Simulation summary

r2SCAN-L run on Hf8PtAu15Al8 in #216 (remark: doubtful) finished: N(E) within ~0.4 eV of EF = 0.272 states/eV per atom
MACE-MPA-0 (machine-learned potential) run on Hf4NbN4 in I4/m finished: c44 = 109.7 GPa, polycrystalline Poisson's ratio ν (Hill average) = 0.300, polycrystalline longitudinal elastic wave velocity vl = 5.648 km/s, polycrystalline shear wave velocity = 3.020 km/s, θD from elastic constants = 430.7 K
DFT-PBEsol run on Sc2AlN in #194 finished: c33 = 230.0 GPa, c44 = 74.76 GPa, polycrystalline Poisson's ratio ν (Hill average) = 0.215
DFT-HSE06 run on Ag2CuIn4 (001) in #12, t_film = 10.5 Å (remark: doubtful) finished: N(E) within ~0.2 eV of EF = 0.358 states/eV per atom
DFT-HSE06 run on strontium hafnium oxide in #62, Mn replacing Hf (Mn_Hf), substitution level 1/8 finished: substitutional energy = 6.32 eV
DFT-HSE06 run on Hf3VAl2C2 in #156 (remark: doubtful: it includes the strain energy of another functional's geometry) finished: E_form = -0.68 eV per atom
PET-OMAD-S (machine-learned potential) run on Sc2ZrTi3Nb2C8 in #12 finished: volume = 11.1 A^3/atom
rVV10 run on SrAlNbO5 in #15, neutral Al vacancy defect (v_Al), 32-atom supercell finished: net spin magnetic moment per cell = 1 Bohr magnetons, largest on-site spin moment = 0.549 Bohr magnetons
MACE-MPA-0 (machine-learned potential) run on La2CoNiO5 in #2 finished: volume = 13.5 A^3/atom
DFT-r2SCAN run on SnGeSi2Se8 in C2, neutral Sn vacancy, 48-atom cell, from the pure elements finished: defect formation enthalpy ΔHf = 3.99 eV
BLYP run on Ni4CoAu2In3 in Pm finished: net magnetic moment μ = 0.20 μB/atom
PET-OMAD-S+D3(BJ) (machine-learned potential) run on Al5InSb6 in #157 finished: modulus of rigidity (Hill average) = 25.05 GPa, modulus of elasticity (Hill average) = 65.13 GPa, excess enthalpy over a mechanical mixture of P63mc InSb and P63mc AlSb = 0.943 meV/atom, polycrystalline Poisson's ratio ν (Hill average) = 0.300, theoretical Vickers hardness (Hv, empirical model) = 3.783 GPa, polycrystalline longitudinal elastic wave velocity vl = 4.324 km/s
DFT-PBEsol run on CsVF3 in Pm-3m, neutral V vacancy, 40-atom cell (remark: doubtful: the moment doesn't fit the electron count, so bands are partly filled on this k-mesh) finished: net spin magnetic moment per cell = 1.221 Bohr magnetons, largest on-site spin moment = 2.349 Bohr magnetons
r2SCAN+rVV10 run on NbMn4P2 (001) in #136, t_film = 9.0 Å (remark: doubtful: it includes the strain energy of another functional's geometry) finished: E_surf = 3.18 J/m2
HISS run on La4SnSe3 (100) in #139, t_film = 15.4 Å finished: N(E) within ~0.2 eV of EF = 0.353 states/eV per atom
DFT-r2SCAN run on LiTaCoAl in #216, neutral Al-on-Ta antisite (Al_Ta), 32-atom supercell finished: avg. 1NN radial relaxation around the defect (+ outward, − inward) = -0.020 Å, largest displacement magnitude among host-lattice atoms = 0.101 Å
DFT-HSE06 run on Y10Ga3Bi3 in #189, Sc replacing Y (Sc_Y) (next to 3 Bi, 2 Ga and 10 Y), substitution level 1/20 finished: substitutional energy = 0.36 eV
BEEF-vdW run on ScSbSe2Te in #1, Sn replacing Sb (Sn_Sb) (next to 6 Se), substitution level 1/6 (remark: doubtful: it includes the strain energy of another functional's geometry) finished: substitutional energy = -0.15 eV
DFT-r2SCAN run on Cu2Si in #189, neutral Cu vacancy defect (v_Cu) (12-fold site), 27-atom supercell finished: N(E) within ~0.4 eV of EF = 0.251 states/eV per atom
PET-MAD-S 1.6 (machine-learned potential) run on HfRh3Ge2 in P63/mmc, (10-10) surface, 7.3 Å film finished: E_surf = 1.92 J/m2
DFT-PBEsol run on HfVS2Se2, Sb replacing Se (Sb_Se) (next to 2 Hf and 1 V) in a sheet, substitution level 1/12 (remark: doubtful) finished: WF = 5.42 eV
BLYP run on MgScInS4 in #74, Te replacing S (Te_S) (next to 1 In, 1 Mg and 2 Sc), substitution level 1/16 (remark: doubtful: it includes the strain energy of another functional's geometry) finished: substitutional energy = 1.40 eV
DFT-HSE06 run on zirconium orthogermanate in #15, Na replacing Zr (Na_Zr), substitution level 1/4 finished: calculated largest energy gap near the Fermi level = 2.880 eV, calculated gap between the highest occupied and lowest unoccupied levels = 0.159 eV, net spin magnetic moment per cell = 3 Bohr magnetons, largest on-site spin moment = 0.599 Bohr magnetons
DFT (LDA) run on SrTl2O2 in R-3m, sheet, 1 layer finished: calculated energy gap = 2.26 eV
DFT-r2SCAN run on TiNbMo6 in #123, neutral Mo-on-Nb antisite (Mo_Nb), pure-element reservoirs, 32-atom supercell finished: defect formation enthalpy ΔHf = 0.07 eV
PET-OMat-S (machine-learned potential) run on Ti6Ni2N in #12 (remark: without LO-TO splitting) finished: highest Γ-point phonon frequency = 581 1/cm
DFT-PBEsol run on Cd8S3Se5 in #156, neutral interstitial Se (Se_i), pure-element reservoirs, 48-atom supercell finished: defect formation enthalpy ΔHf = 1.40 eV
DFT-PBEsol run on Mg4SiGe in #123 finished: volume = 21.2 A^3/atom
DFT-r2SCAN run on Sc4PdAg3 in #123 finished: E_form = -0.45 eV per atom
TASK run on Ga13C2 in R-3m finished: N(E) within ~0.4 eV of EF = 0.277 states/eV per atom
DFT (LDA) run on LaSc3H4I8 in #44 (remark: doubtful: it includes the strain energy of another functional's geometry) finished: excess enthalpy over a mechanical mixture of P63/mmc LaHI2 and P63/mmc ScHI2 = 31.69 meV/atom
DFT-r2SCAN run on SnGe3Se3Te in R3m, (11-20) surface, 6.1 Å film finished: calculated energy gap = 0.91 eV